{"formula": "PdIrGe", "sg": "P63mc", "xc": "DFT-HSE06", "mean atomic volume [A^3/atom]": 15.0}